formula	space group	case	method	remark	result
CaMnFeGe2 (calcium manganese iron germanide)	I-4m2	neutral H at an interstitial site, supercell of 25 atoms	GGA-PBEsol	-	density of states N(E) averaged over approximately EF ± 0.4 eV 0.585 states/eV per atom; spin polarization ratio near the Fermi energy -31.87 %; total spin moment per cell 16.69 μ_B; largest local magnetic moment (spin contribution) 2.201 μ_B
Ca2Ni3P4	P-4m2	neutral Ni vacancy (site 3 of 3), 36-atom cell	BLYP	-	density of states N(E) averaged over approximately EF ± 0.4 eV 0.495 states/eV per atom
ScHfZr2 intermetallic	P4/mmm	-	HSE12s	-	density of states N(E) averaged over approximately EF ± 0.4 eV 1.144 states/eV per atom
Sc4CSeS	Imma	-	GGA-PBEsol	-	density of states N(E) averaged over approximately EF ± 0.4 eV 0.580 states/eV per atom
Ni4CuAl3 intermetallic	P4/mmm	neutral vacancy on the Cu sublattice, supercell of 32 atoms	r2SCAN+rVV10	-	density of states N(E) averaged over approximately EF ± 0.4 eV 0.467 states/eV per atom
Au7AgIn2Sb2 (gold silver indium antimonide)	I4/mmm	P replacing Sb, 1/4 substitution	GGA-PBEsol	-	density of states N(E) averaged over approximately EF ± 0.4 eV 0.378 states/eV per atom
Ti2C (titanium carbide)	P-3m1	neutral Ti self-interstitial, supercell of 27 atoms	rMS-RPBEl	-	density of states N(E) averaged over approximately EF ± 0.4 eV 0.844 states/eV per atom
Sr2RhNi3Sb4 (strontium rhodium nickel antimonide)	P-4m2	neutral vacancy on the Ni sublattice (5-fold site), supercell of 30 atoms	vdW-DF-cx	-	density of states N(E) averaged over approximately EF ± 0.4 eV 0.634 states/eV per atom
InSb4Te7	P-3m1	neutral B at an interstitial site, supercell of 36 atoms	HSE06+D3(BJ)	-	density of states N(E) averaged over approximately EF ± 0.4 eV 0.163 states/eV per atom
La4Ir3Cu	Pmm2	neutral Cu-on-Ir antisite (site 2 of 3), 32-atom cell	GGA-PBEsol	-	density of states N(E) averaged over approximately EF ± 0.4 eV 0.614 states/eV per atom
TiVSn2S8	C2/m	neutral V interstitial, 24-atom cell	r²SCAN	doubtful: the average over energy may be far from the value at the Fermi level itself, and can even change the other way	density of states N(E) averaged over approximately EF ± 0.4 eV 0.274 states/eV per atom; spin polarization ratio near the Fermi energy 80.06 %
NiPdSi2	P4mm	-	AM05	-	density of states N(E) averaged over approximately EF ± 0.4 eV 0.294 states/eV per atom; E_mix (ref. NiSi and PdSi, both Pmmn) 41.67 meV atom⁻¹
Sr2Cu4AsSb3	P-4m2	-	r²SCAN	-	density of states N(E) averaged over approximately EF ± 0.4 eV 0.295 states/eV per atom
Ti4C2PSe	P-6m2	neutral P-on-Se antisite defect, supercell of 32 atoms	TASK	-	density of states N(E) averaged over approximately EF ± 0.4 eV 0.404 states/eV per atom
Pt2NiCu5 intermetallic	Pbam	-	r²SCAN	-	density of states N(E) averaged over approximately EF ± 0.4 eV 0.695 states/eV per atom
Zr5Ga2C3 (zirconium gallium carbide)	C2/m	Ta replacing Zr (site 1 of 3), 1/15 substitution	LDA	-	density of states N(E) averaged over approximately EF ± 0.4 eV 0.345 states/eV per atom
Ti6Rh7Al16 intermetallic	Fm-3m	-	HSE03	-	density of states N(E) averaged over approximately EF ± 0.4 eV 0.448 states/eV per atom
Ba4Zn6TlGaSn8	I-42m	-	r²SCAN	-	density of states N(E) averaged over approximately EF ± 0.4 eV 0.259 states/eV per atom; E_mix (ref. Ba2Zn3GaSn4 and Ba2Zn3TlSn4, both P-4m2) -2.502 meV atom⁻¹
NbMoCo6	Pmm2	W substituting for Mo, 1 in 4	r2SCAN+rVV10	-	density of states N(E) averaged over approximately EF ± 0.4 eV 0.848 states/eV per atom; spin polarization ratio near the Fermi energy -41.17 %; total spin moment per cell 24.74 μ_B; largest local magnetic moment (spin contribution) 1.385 μ_B
W2B	I4/mcm	Zr substituting for W, 1 in 16	GGA-PBEsol	-	density of states N(E) averaged over approximately EF ± 0.4 eV 0.516 states/eV per atom
V3Cr5 intermetallic	Im-3m	neutral vanadium-on-Cr antisite defect (next to 2 Cr and 6 V), supercell of 32 atoms	vdW-DF2	-	density of states N(E) averaged over approximately EF ± 0.4 eV 0.813 states/eV per atom
Y3InN2 (yttrium indium nitride)	P63/mmc	neutral Y self-interstitial, supercell of 36 atoms	GGA-PBEsol	-	density of states N(E) averaged over approximately EF ± 0.4 eV 0.375 states/eV per atom
AmOCl	P4/nmm	-	GGA-PBEsol	doubtful	density of states N(E) averaged over approximately EF ± 0.4 eV 1.407 states/eV per atom; spin polarization ratio near the Fermi energy 100 %
ordered Zr0.625Ti0.375N	P2/m	neutral vacancy on the Ti sublattice (site 1 of 3), supercell of 32 atoms	r²SCAN	-	density of states N(E) averaged over approximately EF ± 0.4 eV 0.311 states/eV per atom